- rhombohedral C3Ge2Si5 (space group #160), under biaxial strain of +1% in the (0001) plane: GFN1-xTB (tight binding) (remark: doubtful: it relaxed to a cell whose proportions differ from the given one's by over 8%) V/N 15.5 Å³/atom
- tetragonal CaNi2Si2 (space group #139): DFT-PBE V/N 15.4 Å³/atom
- rhombohedral magnesium tin nitride (MgSnN2) (space group #160): LAK V/N 14.3 Å³/atom
- Mg6Se5Te (space group P3m1): DFT-PBE average electron effective mass 0.19 mₑ
- orthorhombic HfNbO4 (space group #59), under biaxial strain of +0.5% in the (001) plane: DFT-PBE V/N 11.2 Å³/atom
- triclinic copper metavanadate (CuV2O6) (space group #2), under biaxial strain of +1.5% in the (010) plane: DFT-PBEsol (remark: doubtful) calculated bandgap 0.42 eV
- NbPdGe (space group P4/nmm), on the lattice of VPdGe: DFT-r2SCAN density of states N(E) averaged over approximately EF ± 0.2 eV 0.583 states/eV per atom
- monoclinic ordered Ga0.125Al0.875P (space group #6), uniaxially strained by +2% along [010], zero transverse strain: DFT-r2SCAN total (electronic + ionic) dielectric constant 9.9
- trigonal AlAs2Ga2Sb (space group #156), uniaxial [11-20] strain of -1%: DFT-PBE calculated bandgap 0.00 eV
- monoclinic FeLuO8Re2 (space group #13): PBE+U a-axis lattice constant 5.264 Å, lattice constant b 5.647 Å, unit-cell edge length c 10.78 Å, lattice angle β of the conventional cell 115.4 deg
- HfZrSe2Te2, sheet, +1.5% uniaxial strain along a shortest lattice vector: DFT-PBEsol work function φ 5.04 eV
- wurtzite zinc selenide (space group #186), under biaxial strain of +1.5% in the (0001) plane, other dimensions fixed: MS2 harmonic mean of the directional hole effective masses 0.290 mₑ, strain energy per atom 4.338 meV/atom, average in-plane stress (σxx + σyy)/2 (tensile > 0) 2.169 GPa; vs measured: unstrained ZnSe (phase not stated): hole mass 0.6 m_e (300 K, zincblende and wurtzite not distinguished)